Crystal; System; Method; Remark; Result
SiO2 (amorphous, Si-CH3 coverage 4.1 nm⁻²); etch step (*O)3Si(CH3) + HF(g) + NH3(g) → (*O)2SiF(CH3) + *OH + NH3(g) (HF breaking the Si-O back bond, with NH3 as the proton's relay), reacting Si initially has nearest neighbors O at 1.62, 1.64 and 1.67 Å and C at 1.85 Å and loses its bond to the one at 1.62 Å, 1.45 nm² cell; RPBE//r2SCAN+rVV10; "r2SCAN+rVV10 missed its lab check on barriers; a better way to the gas may need less; may include the release of crowding strain; one patch of a glass that a learned potential made; one site of one small amorphous model"; effective barrier (largest energy rise from an earlier to a later state along the pathway, including desorption) 0.91 eV
low-density amorphous structure of InGaZnO4 at 5.24 grams per cubic centimetre; "O atom (bonded to 2 Ga and 1 Zn; 2.99 Å from the defect) at an O vacancy (charge +2; the missing O was bonded to 2 In and 2 Zn; nearest metals In at 2.0 Å, Zn at 2.2 Å, Zn at 2.3 Å, Ga at 3.4 Å and Ga at 3.8 Å)"; HSE06 on r2SCAN geometries; "such values missed their lab check; a learned potential made the glass; includes a lasting rearrangement of the glass"; C_Q(¹⁷O) 4.13 MHz
(-111)-oriented monoclinic HfO2 after surface hydroxylation (2.3 × 10¹⁴ terminal and 2.3 × 10¹⁴ bridging OH groups/cm²); "I atom (in HfI3; bonded to Hf, and to Hf of the surface; one of 2 alike) of reacted HfI4 (split into HfI3 (on Hf and O) and I (on Hf)), adsorbed at a surface density of 0.76 × 10¹⁴ per cm²"; r2SCAN ΔSCF on r2SCAN+rVV10 geometries; "its lab check passed, but had no case like this; other products may be lower"; I 3d5/2 core ionization energy (relative to the vacuum level of the surface with no adsorbate, calibrated using one experimental peak) 624.44 eV
(0001) face of bare ruthenium; ordered monolayer of the carboxylic acid C13H23F3O2 (R-COOH → RCOO* + ½ H2, R = 12,12,12-trifluorododecyl), molecular coverage 3.97 nm⁻², 1 per periodic cell; BEEF-vdW on rev-vdW-DF2 geometries; not checked against measurements; "monolayer formation energy per molecule from the uncoated substrate and the vapor (negative values favorable) -1.90 eV; work function Φ of the uncoated substrate 5.23 eV"